rhombohedral CdCl6Rb2Sn (10-10) [R-3, No. 148], film 8.7 angstroms in thickness | DFT-LDA | ionization potential: 6.57 eV
cubic K2PRb (110) [Fm-3m, No. 225], film 11.2 angstroms in thickness | HISS | ionization potential: 2.56 eV
Cs2NaTiBr6, (110) film, about 8 Å thick, with I for the outermost Br | r²SCAN | ionization potential: 4.93 eV
Cs2HgF4 [I4/mmm], (001) surface, 14.2 Å film | r²SCAN | ionization potential: 5.24 eV
cubic AtTl (001) [Fm-3m, No. 225], film 10.5 angstroms in thickness | HLE17 | ionization potential: 6.33 eV
rhombohedral Bi2MgTe4 [R-3m, No. 166], 2D sheet, 1-layer | DFT-LDA | ionization potential: 5.37 eV
CaTl2Br4 [C2/m], (100) surface, 18.3 Å film | r²SCAN | ionization potential: 6.46 eV
Bi2Te2Se [P21/m], (010) surface, 8.7 Å film | SG4 | ionization potential: 5.18 eV